Calculated properties

* O vacancy near the amorphous Hf₀.₅Zr₀.₅O₂/amorphous SiO₂ interface, 2.7 Å into the amorphous Hf0.5Zr0.5O2 from interface 1, at a site bonded to 2 Hf + 1 Zr: TASK (remark: one site in one model; shallow levels aren't counted; includes a wider rearrangement of the stack; a lower structure may be missing) thermodynamically stable charge state with E_F at the valence band maximum of amorphous Hf₀.₅Zr₀.₅O₂ 2 e, q at E_F = E_CBM of amorphous Hf₀.₅Zr₀.₅O₂ 0.00 e